Calculated properties

formula & case & functional & remark & Ru–O bond length of the newly formed bond in the product [Å] \\
\hline
amorphous Si2N2O slab bearing NH2 (1.7 nm⁻²), OH (3.4 nm⁻²) and NH (3.4 nm⁻²) & reaction Ru(dmbd)(CO)3 → Ru(dmbd)(CO)2* + CO (Ru(dmbd)(CO)3 = tricarbonyl(2,3-dimethylbutadiene)ruthenium), simulation cell cross-section 1.18 nm² & r²SCAN+rVV10 & its edge-sharing tetrahedra may be unusually reactive; one patch of a glass that a learned potential made; the slab has a lower form & 2.35 \\
amorphous TiO2 with 4.1 OH per nm² & reaction Ru(acac)2(CO)2 → Ru(acac)2(CO)* + CO (Ru(acac)2(CO)2 = bis(acetylacetonato)dicarbonylruthenium), 1.46 nm² cell & r²SCAN+rVV10 & one patch of a glass that a learned potential made & 2.16 \\
OH-terminated amorphous HfO2 (6.7 OH nm⁻²) & reaction O-H* + Ru(acac)3 → O-Ru(acac)2* + Hacac (Ru(acac)3 = tris(acetylacetonato)ruthenium), simulation cell cross-section 2.39 nm² & r²SCAN+rVV10 & one patch of a glass that a learned potential made & 2.00 \\
α-cristobalite SiO2(101) with 4.9 OCH3 per nm² & reaction Ru(tmm)(CO)3 → Ru(tmm)(CO)2* + CO (Ru(tmm)(CO)3 = tricarbonyl(trimethylenemethane)ruthenium), 1.63 nm² cell & r²SCAN+rVV10 & - & 2.32 \\
TiN(111), with a full layer of O in the places of the next N, and H on one O in three & reaction Ru(cymene)(chd) → Ru(cymene)* + chd (with further changes of bonds; Ru(cymene)(chd) = (1,3-cyclohexadiene)(p-cymene)ruthenium), 0.93 nm² cell & r²SCAN+rVV10 & other bonds change too & 2.06 \\
hydroxylated monoclinic ZrO2(-111), with 4.5 bridging OH per nm² & reaction Ru(acac)2(CO)2 → Ru(acac)2(CO)* + CO (Ru(acac)2(CO)2 = bis(acetylacetonato)dicarbonylruthenium), 1.33 nm² cell & r²SCAN+rVV10 & - & 2.11 \\
amorphous Al2O3 with 7.2 OH per nm² & reaction O-H* + Ru(acac)2(CO)2 → O-Ru(acac)(CO)2* + Hacac (Ru(acac)2(CO)2 = bis(acetylacetonato)dicarbonylruthenium), 2.22 nm² cell & r²SCAN+rVV10 & one patch of a glass that a learned potential made; the slab has a lower form & 1.96 \\